Simulation summary

Task: estimate the PBEsol+D3(BJ) result for ordered Hg0.25Zn0.75Se (P3m1) (on the lattice of HgZn3S4).
Answer: calculated min. direct gap 0.683 eV